Within r²SCAN, monoclinic Au<sub>2</sub>ThRb<sub>2</sub>Te<sub>4</sub> (C2/m, no. 12) (remark: without LO-TO splitting) is found to have a highest-frequency Γ mode without LO–TO splitting of 150 cm^-1.

tetragonal Al<sub>2</sub>GaBN<sub>4</sub> (I-4, no. 82) was studied in PET-OMat-S (machine-learned potential) (remark: without LO-TO splitting), where its highest-frequency Γ mode without LO–TO splitting equals 778 cm^-1.

Within GGA-PBEsol, orthorhombic CuPd<sub>2</sub>Pt (Cmmm, no. 65) (remark: without LO-TO splitting) is found to have a highest-frequency Γ mode without LO–TO splitting of 253 cm^-1.

orthorhombic TlKSSe (I2<sub>1</sub>2<sub>1</sub>2<sub>1</sub>, no. 24) was studied in r²SCAN (remark: without LO-TO splitting), where its highest-frequency Γ mode without LO–TO splitting equals 289 cm^-1.

Cu3Au-type MgPt<sub>3</sub> was studied in r²SCAN (remark: without LO-TO splitting), where its highest-frequency Γ mode without LO–TO splitting equals 273 cm^-1.

Within PET-OMAD-S+D3(BJ) (machine-learned potential), tetragonal SnCdAg<sub>2</sub>Te<sub>4</sub> (I-42m, no. 121) (remark: without LO-TO splitting) is found to have a highest-frequency Γ mode without LO–TO splitting of 189 cm^-1.

hexagonal SnYCu (P6<sub>3</sub>mc, no. 186) was studied in GGA-PBEsol (remark: without LO-TO splitting), where its highest-frequency Γ mode without LO–TO splitting equals 196 cm^-1.

Within optB88-vdW, SrCu2SiTe4 (I222) (remark: without LO-TO splitting) is found to have a highest-frequency Γ mode without LO–TO splitting of 332 cm^-1.

Within GGA-PBEsol, La3As2P (P-3m1) (remark: without LO-TO splitting) is found to have a highest-frequency Γ mode without LO–TO splitting of 245 cm^-1.

monoclinic Zn<sub>4</sub>Ag (C2/m, no. 12) was studied in GGA-PBEsol (remark: without LO-TO splitting), where its highest-frequency Γ mode without LO–TO splitting equals 184 cm^-1.

Within r²SCAN, triclinic WScLu<sub>5</sub>O<sub>12</sub> (P1, no. 1) (in the unit cell of YLu<sub>5</sub>WO<sub>12</sub>) (remark: without LO-TO splitting) is found to have a highest-frequency Γ mode without LO–TO splitting of 794 cm^-1.

cubic SnCoLa<sub>3</sub> (Pm-3m, no. 221) was studied in GGA-PBEsol (remark: without LO-TO splitting), where its highest-frequency Γ mode without LO–TO splitting equals 134 cm^-1.

Within GGA-PBEsol, orthorhombic BiAuCsRb (Ama2, no. 40) (remark: without LO-TO splitting) is found to have a highest-frequency Γ mode without LO–TO splitting of 150 cm^-1.

Within r²SCAN, trigonal BiLaO<sub>2</sub>S (P3m1, no. 156) (remark: without LO-TO splitting) is found to have a highest-frequency Γ mode without LO–TO splitting of 405 cm^-1.

Within GGA-PBEsol, Al2PAs (Pmc21) (remark: without LO-TO splitting) is found to have a highest-frequency Γ mode without LO–TO splitting of 422 cm^-1.

Within r²SCAN, orthorhombic In<sub>2</sub>Sc<sub>2</sub>YN<sub>5</sub> (Imm2, no. 44) (remark: without LO-TO splitting) is found to have a highest-frequency Γ mode without LO–TO splitting of 612 cm^-1.